crystal	case	functional	¹⁴N principal hyperfine coupling constant (smallest in magnitude) [MHz]	¹⁴N HFC principal value A_ii (second largest in magnitude) [MHz]	largest-magnitude principal value of the ¹⁴N hyperfine tensor [MHz]	core spin-polarisation contribution to the ¹⁴N Fermi contact term [MHz]
β-silicon nitride	magnesium–hydrogen defect pair (Mg_Si–H_i), charge 0, spin 1/2, about Cs symmetry, nucleus: N with 2 Si at 1.73 to 1.74 Å and 1 Mg at 1.94 Å, with the most spin	hybrid DFT (HSE06)	-12.1	-12.3	93.3	-34.6